Calculated properties

HgS (mercuric sulfide) [No. 136], (001) slab, 12.5 Å thick layer by DFT-r2SCAN → average nearest-neighbor distance ⟨dNN⟩ 2.447 Å, distance between the top and bottom atomic planes of the slab 10.94 Å, closest atom–atom distance 2.405 Å
H2SSeY2 [No. 164], neutral v_S, periodic cell with 24 atoms by r²SCAN+rVV10 (remark: doubtful) → calculated largest Eg near the Fermi energy 1.014 eV